Computed values

USbBi (P4/nmm) by LDA (VWN) -> density of states within about 0.4 eV of the Fermi level 2.324 states/eV per atom, largest spin moment on one atom 1.944 μB
ordered Mg1.5Cd0.5SnSe3 (P4mm) by vdW-DF2 -> density of states within about 0.4 eV of the Fermi level 0.139 states/eV per atom
AlGa5N5As (P3m1), at 3 GPa by MS-PBEl (remark: doubtful: the k-mesh, or the interpolation on it, may be too coarse) -> density of states within about 0.4 eV of the Fermi level 0.092 states/eV per atom
intermetallic Ni6CuAgIn4 (I4/mmm) by LDA (VWN) -> density of states within about 0.4 eV of the Fermi level 0.557 states/eV per atom
hafnium titanium molybdenum telluride (HfTi3MoTe10) (P3m1) by LDA -> density of states within about 0.4 eV of the Fermi level 0.570 states/eV per atom
intermetallic NpNi2 (R-3m), +0.5% [0001] uniaxial strain by PBEsol -> density of states within about 0.4 eV of the Fermi level 1.950 states/eV per atom
Al3SbAs2 (P-3m1), 17% unlike-species pairs, P3m1 ordering by HSE06 -> density of states within about 0.4 eV of the Fermi level 0.243 states/eV per atom
hafnium tantalum carbide (Hf2Ta7C6) (P1) by OFR2 -> density of states within about 0.4 eV of the Fermi level 0.279 states/eV per atom
La3Pd2O7 (I4/mmm) by r2SCAN-L -> density of states within about 0.4 eV of the Fermi level 0.180 states/eV per atom
hafnium niobium chromium nitride (Hf4NbCrN6) (Amm2) by r2SCAN -> density of states within about 0.4 eV of the Fermi level 0.291 states/eV per atom, shear modulus (Hill average) 140.7 GPa, Young's modulus (Hill average) 356.6 GPa, Poisson's ratio (Hill average) 0.267, longitudinal speed of sound in a polycrystal 6.184 km/s, transverse speed of sound in a polycrystal 3.485 km/s
LuB12 (Fm-3m), on the lattice of NpB12 by PBEsol (remark: doubtful) -> density of states within about 0.4 eV of the Fermi level 0.074 states/eV per atom
ordered Al0.5In0.5 (Amm2) by r2SCAN -> density of states within about 0.4 eV of the Fermi level 0.443 states/eV per atom